DFT results

At the GGA-PBE level, tin lanthanum niobium oxide (Sn₂LaNbO₆) (C2/m) shows a crystallographic density Dx of 5.892 g/cm3, a mean nearest-neighbor separation of 2.099 Å, an a of 9.970 Å, a lattice constant b of 5.791 Å, a c of 6.605 Å and a conventional unit-cell parameter β of 123.3 degrees. At the PBE+D3(BJ) level, VMoSSe₃ (P3m1) shows a crystallographic density Dx of 6.113 g/cm3, a mean nearest-neighbor separation of 2.459 Å, an a of 3.246 Å, a c of 12.38 Å and an average of the 6 shortest interatomic distances from the V site of 2.470 Å. According to GGA-PBEsol, PbTe (P63/mmc) has a crystallographic density Dx of 6.699 g/cm3, a mean nearest-neighbor separation of 3.137 Å, an a of 5.433 Å, a c of 6.492 Å and an average of the 4 shortest interatomic distances from the Pb site of 3.164 Å. In the lab, PbTe (altaite, Fm-3m) shows a density of 8.2459 g/cm³ (298 K, X-ray). At the r2SCAN+D3(BJ) level, tungsten vanadium rhenium sulfide (WV₂ReS₈) (Pmm2) shows a crystallographic density Dx of 5.839 g/cm3, a mean nearest-neighbor separation of 2.349 Å, an a of 3.139 Å, a lattice constant b of 12.10 Å, a c of 5.455 Å and an average of the 6 shortest interatomic distances from the V site of 2.344 Å. According to GGA-PBE, TaIr2Ag (Fm-3m) has a crystallographic density Dx of 17.50 g/cm3, a mean nearest-neighbor separation of 2.748 Å, an a of 6.345 Å and an average of the 8 shortest interatomic distances from the Ir site of 2.748 Å. According to r²SCAN, silver copper bromide (AgCu₂Br₃) (Cmcm) has a crystallographic density Dx of 5.113 g/cm3, a mean nearest-neighbor separation of 2.554 Å, a lattice constant b of 13.09 Å, a c of 4.873 Å and an average of the 8 shortest interatomic distances from the Ag site of 3.021 Å. At the GGA-PBEsol level, BAl₇N₈ (Pm) shows a crystallographic density Dx of 3.279 g/cm3, a mean nearest-neighbor separation of 1.808 Å, an a of 7.173 Å, a lattice constant b of 3.052 Å, a c of 7.233 Å and a conventional unit-cell parameter β of 94.44 degrees. At the rev-vdW-DF2 level, Pb₆C₅Ge (P3m1) shows a crystallographic density Dx of 9.134 g/cm3, a mean nearest-neighbor separation of 2.354 Å, an a of 3.812 Å, a c of 19.88 Å and an average Pb-site bond length (first coordination sphere) of 2.325 Å. At the GGA-PBE level, zinc-blende InAs (-0.8% (001) biaxial strain) shows a crystallographic density Dx of 5.354 g/cm3, a mean nearest-neighbor separation of 2.674 Å, a d_min(As–first shell) of 2.674 Å, a longest As–neighbour distance in the first coordination sphere of 2.674 Å and a (001) out-of-plane strain of 0.853 %. When unstrained InAs (zincblende, F-43m) is measured, the density is 5.667 g/cm³. According to GGA-PBE, B2 NiAl (Pm-3m) (-1% biaxial strain in the (110) plane) has a crystallographic density Dx of 5.955 g/cm3, a mean nearest-neighbor separation of 2.481 Å, a d_min(Al–first shell) of 2.481 Å, a longest Al–neighbour distance in the first coordination sphere of 2.508 Å and a (110) out-of-plane strain of 0.634 %. Measurements on unstrained NiAl (B2, Pm-3m) find a density of 5.98 g/cm³. According to r²SCAN, Ge₄ScBi₃Te₁₀ (Pm) has a crystallographic density Dx of 6.320 g/cm3, a mean nearest-neighbor separation of 2.838 Å, an a of 9.684 Å, a lattice constant b of 6.026 Å, a c of 10.09 Å and a conventional unit-cell parameter β of 92.38 degrees. At the PBE+D3(BJ) level, MoReSSe₃ (P3m1) shows a crystallographic density Dx of 8.065 g/cm3, a mean nearest-neighbor separation of 2.479 Å, an a of 3.243 Å, a c of 12.46 Å and an average of the 6 shortest interatomic distances from the Mo site of 2.523 Å. At the r2SCAN+D3(BJ) level, MoO2 (I41/amd) shows a crystallographic density Dx of 5.500 g/cm3, a mean nearest-neighbor separation of 2.006 Å, an a of 3.902 Å, a c of 10.15 Å and a smallest separation between any molybdenum atom and another atom of 2.006 Å. Experimentally, MoO2 (P21/c) has a density of 6.47 g/cm³ (given as specific gravity). According to r²SCAN, niobium palladium germanide (NbPdGe) (P4/nmm) has a crystallographic density Dx of 9.011 g/cm3, a mean nearest-neighbor separation of 2.604 Å, an a of 3.836 Å, a c of 6.813 Å and an average of the 12 shortest interatomic distances from the Nb site of 2.816 Å. According to GGA-PBE, InAlSb2 (P-4m2) has a crystallographic density Dx of 4.868 g/cm3, a mean nearest-neighbor separation of 2.744 Å, an a of 4.532 Å, a c of 6.400 Å and an average of the 4 shortest interatomic distances from the In site of 2.839 Å. According to GGA-PBEsol, Li3BaGaTe4 (P-43m) has a crystallographic density Dx of 4.182 g/cm3, a mean nearest-neighbor separation of 2.797 Å, an a of 6.643 Å and an average of the 10 shortest interatomic distances from the Ba site of 3.243 Å.